First-principles data

## zinc-blende BN, B-on-N antisite defect, q = +2
r²SCAN results
remark: such values missed their lab check, which had only other elements
initial-state ΔBE(B 1s) vs. defect-free crystal (single atom at r = 0.0 Å from defect center): 0.66 eV
boron 1s initial-state core-level shift (CLS) in binding energy with respect to the pristine crystal, for the one atom with the lower value among 2 inequivalent types 1.6 Å from the center of the defect: 0.13 eV
B 1s BE(defective) − BE(pristine), initial state only, single atom, higher-valued of 2 kinds of site at 1.6 Å from the defect centre: 0.30 eV
B 1s binding-energy shift from the defect-free crystal in the initial-state approximation (average of 2 atoms 2.0 Å from the defect center): 1.79 eV